We ran DFT (PBE) on a (001)-oriented surface of PtW (No. 51) (15.0 Å thick) and found that its work function Φ is 5.14 eV.